DFT results

ωB97X-D3(BJ) gives the gas-phase reaction Ru(dmpd)2 + Si(OH)(NH2)3 → Ru(OSi(NH2)3)(dmpd) + Hdmpd (second reactant: a molecular model of a silanol on nitride; surface modeled: silicon nitride; Hdmpd: 2,4-dimethyl-1,3-pentadiene, dmpd: 2,4-dimethylpentadienyl) (remark: the new group bends back onto the metal, which a surface may not allow) a S(products) − S(reactants) at 298 K and 1 bar of 47.9 J/(mol K) and a ZPE contribution to the enthalpy of reaction of -3.1 kJ mol⁻¹.